Calculated properties

formula, system, functional, remark, result
pristine RuAl (110) facet, "Co atom (bonded to 4 C and Co, and to 2 Al of the surface) of intact adsorbed dicobalt hexacarbonyl tert-butylacetylene, 1.00 nm⁻² coverage", r²SCAN+rVV10, "partly dissociated, with a bond stretched by over 18%; at best metastable, as a reacted form is lower", shortest bond length Co-C 1.75 Å; longest bond length Co-C 2.22 Å; bond length Co-Co 2.60 Å; shortest bond length Co-Al (to the surface) 2.51 Å; longest bond length Co-Al (to the surface) 2.62 Å; height above the adsorbate-free surface's top heavy atom 2.0 Å
surface-hydroxylated (0001) α-Al2O3 (areal density of bridging OH = 15.3 nm⁻²), "Co atom (in a molecule with no bond to the surface; bonded to 7 C) of intact adsorbed CoCp(CO)2, 0.73 nm⁻² coverage", r²SCAN+rVV10, -, shortest bond length Co-C 1.71 Å; longest bond length Co-C 2.10 Å; height above the adsorbate-free surface's top heavy atom 3.3 Å